Compound  Symmetry  Method  Result
hexagonal Sc<sub>2</sub>Pt  P-62m  r2SCAN  450 nm reflectance 38 %; 550 nm reflectance 36 %; 633 nm reflectance 46 %; 650 nm reflectance 48 %
trigonal InHfSbO<sub>6</sub>  P-31c  r2SCAN  incompressibility 170 GPa
KCuZrF7  Cmcm  r2SCAN  incompressibility 58 GPa
triclinic TiV(PO<sub>4</sub>)<sub>2</sub>  P1  r2SCAN+U  electron density-of-states effective mass 11 m_0; N<sub>C</sub> (300 K) 8.9e+20 cm⁻³; energy of the next same-spin conduction band above the lowest conduction band 0.01 eV; ΔE from CBM to opposite-spin CBM 0.13 eV; hole density-of-states effective mass 13 m_0; hole effective density of states (Nv) at 300 K 1.2e+21 cm⁻³
Fe4AlGe  C2/m  r2SCAN  elastic stiffness C44 28.5 GPa; elastic stiffness C55 129 GPa; elastic stiffness C66 130 GPa; elastic stiffness C15 -7.9 GPa; elastic stiffness C25 -1.3 GPa; elastic stiffness C35 6.5 GPa
cubic Tl<sub>6</sub>MnBr<sub>8</sub>  Fm-3m  r2SCAN+U+rVV10  volume per atom 37.1 Å³/atom
hexagonal TiWRh<sub>6</sub>  P-6m2  r2SCAN  volume per atom 14.0 Å³/atom
monoclinic TbSb<sub>3</sub>S<sub>6</sub>  P2<sub>1</sub>/m  r2SCAN+rVV10 shifted to the HSE06 gap  index of refraction at 31° to the a-axis for a wavelength of 589 nm 3.22; refractive index along the b axis at 589 nm 3.54; refractive index at 40° from [001] at a wavelength of 589 nm 3.65
RbKPb2Bi2  Imm2  HSE06  calculated band gap with SOC 0.00 eV
Ba2CdS2F2  P-4m2  r2SCAN shifted to the HSE06 gap  long-wavelength refractive index 2.04; high-frequency dielectric constant ε<sub>∞</sub> 4.17; optical constant n at 589 nm 2.12; birefringence Δn at long wavelengths 0.041; optical birefringence at 589 nm 0.052; constringence 18
TlLa5Te4  I4/m  r2SCAN+rVV10  calculated band gap with SOC 0.00 eV
orthorhombic CaPtZn  Pnma  r2SCAN  average atomic basin volume of calcium from Bader analysis 13.3 Å³; average atomic basin volume of platinum from Bader analysis 29.6 Å³; average atomic basin volume of zinc from Bader analysis 16.0 Å³
orthorhombic VB<sub>4</sub>O<sub>7</sub>  Cmcm  r2SCAN+U  hole mass along the b-axis 50 m_0
Rb2CdU3S8  R3m  r2SCAN+rVV10  centre of gravity of the occupied U 5f states with respect to the top of the valence band -0.99 eV; electron occupation of the 3p subshell per sulfur atom 4.6; centre of gravity of the occupied S 3p states with respect to the top of the valence band -2.93 eV
triclinic MnAl<sub>2</sub>(PO<sub>4</sub>)<sub>2</sub>(OH)<sub>2</sub>·8H<sub>2</sub>O  P-1  r2SCAN+U  electron density-of-states effective mass 0.32 m_0; N<sub>C</sub> (300 K) 4.6e+18 cm⁻³; energy of the next same-spin conduction band above the lowest conduction band 1.68 eV; ΔE from CBM to opposite-spin CBM 0.11 eV; hole density-of-states effective mass 15 m_0; hole effective density of states (Nv) at 300 K 1.4e+21 cm⁻³
tetragonal GdRu<sub>2</sub>Ge<sub>2</sub>  I4/mmm  r2SCAN  unscreened free-carrier plasma energy ħω_p 4.35 eV; lowest unscreened intraband plasma energy over electric-field directions 3.71 eV; lowest plasmon energy 15.41 eV; total solar absorptance of an opaque surface 50 %; visible transmittance T<sub>vis</sub> at a film thickness of 10 nm 29 %; width of the energy range where the principal components of Re ε differ in sign 0.00 eV